Simulation summary

* Rb2PdO2 [Cmc21], Ba substituting for Rb (4-fold site), 1 in 12: SCAN (remark: doubtful: it includes the strain energy of another functional's geometry) substitutional energy -0.83 eV
* Al₂BAs₃ [I4̄m2], Ga_B center, 1 in 5: PBEsol substitutional energy -2.00 eV
* Ta₂Co [I4/mcm], Ti_Ta center, 1 in 16: r²SCAN substitutional energy 0.06 eV
* Ba₂Pt₆GeAs [R3̄m], Pb_As center, 1 in 4: r2SCAN+rVV10 substitutional energy 2.30 eV
* Ga₇P₂Sb₅ [Cm], Zn_Ga center (site 1 of 7), 1 in 21: LDA (remark: doubtful: it includes the strain energy of another functional's geometry) substitutional energy 0.62 eV
* NbFeB₄ [P6/mmm], Ni_Fe center, 1 in 4: MACE-MPA-0 (machine-learned potential) (remark: doubtful: it relaxed to a cell whose proportions differ from the given one's by over 8%) substitutional energy 0.59 eV
* Ni₂AuSe₃ [P3̄m1], Ag_Au center, 1 in 6: PBEsol substitutional energy -0.06 eV
* Sr₂CaTaO₆ [P2₁/c], Y_Ca center, 1 in 4: SevenNet-l3i5 (machine-learned potential) substitutional energy -3.71 eV
* Zr₆Sn₂O [P4/mnc], Hf_Zr center (13-fold site), 1 in 24: r2SCAN+SOC (remark: doubtful: it includes the strain energy of another functional's geometry) substitutional energy 0.34 eV
* CaPdSi [P2₁/c], Pt_Pd center, 1 in 8: r²SCAN substitutional energy -0.70 eV
* BaHfS₃ [Cmmm], Se_S center (6-fold site), 1 in 18: HSE06 substitutional energy 0.36 eV
* Zr₃O [P6₃22], Ni_Zr center, 1 in 18: PBEsol substitutional energy 1.43 eV
* CuH₆N₂Br [C2/c], Zn_Cu center, 1 in 4: r2SCAN+D3(BJ) substitutional energy 1.25 eV
* Fe₂TlSnO₆ [R3], Ru_Fe center (site 2 of 2), 1 in 8: r2SCAN+rVV10 (remark: doubtful: it includes the strain energy of another functional's geometry) substitutional energy 2.13 eV
* MgSc₃N [P1], S_N center (site 2 of 2), 1 in 6: OFR2 (remark: doubtful: it includes the strain energy of another functional's geometry) substitutional energy 0.84 eV
* Ba₄GeP [Fddd], Sb_Ge center, 1 in 4: r²SCAN substitutional energy -1.37 eV
* RuCu₃Zn₄ [P4/mmm], Al_Zn center, 1 in 16: HSE06 substitutional energy -0.61 eV
* Al₂NP [P4̄m2], C_N center, 1 in 8: PBEsol substitutional energy 2.83 eV
* Cu₂HgSnTe₄ [I4̄2m], Ru_Sn center, 1 in 4: r2SCAN+rVV10 substitutional energy 1.37 eV
* CdAs₂ [I4₁22], Sr_Cd center, 1 in 16: SevenNet-0+D3(BJ) (machine-learned potential) (remark: doubtful: it relaxed to a cell whose proportions differ from the given one's by over 8%) substitutional energy -1.96 eV
* FeIr₃ [P4/mmm], Mo_Ir center (site 1 of 2), 1 in 24: HSE06 (remark: doubtful: the cell isn't fully relaxed) substitutional energy 0.10 eV
* La₂NiRuO₆ [P2₁/c], Fe_Ni center, 1 in 4: r2SCAN+rVV10 substitutional energy -0.79 eV
* SrZnO₂ [R3̄m], S_O center, 1 in 14: r²SCAN substitutional energy 1.92 eV
* Hf₂ZrTiN₄ [P4mm], C_N center (next to 1 Hf, 1 Ti and 4 Zr), 1 in 16: r²SCAN substitutional energy 1.52 eV
* AlB2-type ScB₂, F_B center, 1 in 16: LDA (remark: doubtful: it includes the strain energy of another functional's geometry) substitutional energy -0.14 eV
* ilmenite-type ZnSnO₃, Mn_Sn center, 1 in 8: vdW-DF-C09 (remark: doubtful: it includes the strain energy of another functional's geometry) substitutional energy -0.46 eV
* Zn8S5Te3 [P3m1], Cd substituting for Zn (site 6 of 8), 1 in 32: optB88-vdW (remark: doubtful: it includes the strain energy of another functional's geometry) substitutional energy 0.21 eV
* Mn₃Al₁₀ [P6₃/mmc], As_Al center (12-fold site), 1 in 20: vdW-DF2 (remark: doubtful: it includes the strain energy of another functional's geometry) substitutional energy 1.60 eV
* scheelite-type ScVO₄ [I4₁/a], Ta_V center, 1 in 8: r2SCAN+rVV10 substitutional energy -1.60 eV
* MgPbSnS₃ [P3m1], Al_Sn center, 1 in 4: LDA substitutional energy -0.32 eV
* 3R β-CuCNS, Fe_Cu center, 1 in 8: AM05 (remark: doubtful: it includes the strain energy of another functional's geometry) substitutional energy 0.99 eV
* ZrI₂Cl [Amm2], Te_I center (site 2 of 3), 1 in 16: rVV10 substitutional energy 0.61 eV